First-principles data

| compound | symmetry | method | result |
|---|---|---|---|
| Y4Ni2InGe4 | C2/m | r2SCAN | elastic modulus c44 71.7 GPa; elastic modulus c55 50.7 GPa; elastic modulus c66 70.8 GPa; elastic modulus c15 -13.4 GPa; elastic modulus c25 7.4 GPa; elastic modulus c35 2.7 GPa |
| stannite Cu₂ZnSnS₄ | - | r2SCAN | elastic modulus c11 103 GPa; elastic modulus c12 66.3 GPa; elastic modulus c13 63.8 GPa; elastic modulus c33 103 GPa; elastic modulus c44 44.0 GPa; elastic modulus c66 46.8 GPa |
| FePd₆Ag | No. 123 | r2SCAN | elastic modulus c11 207 GPa; elastic modulus c12 157 GPa; elastic modulus c13 148 GPa; elastic modulus c33 214 GPa; elastic modulus c44 77.4 GPa; elastic modulus c66 81.8 GPa |
| Mn₂Zn₆Ge | No. 12 | r2SCAN | elastic modulus c11 145 GPa; elastic modulus c12 65.1 GPa; elastic modulus c13 64.0 GPa; elastic modulus c22 136 GPa; elastic modulus c23 55.3 GPa; elastic modulus c33 134 GPa |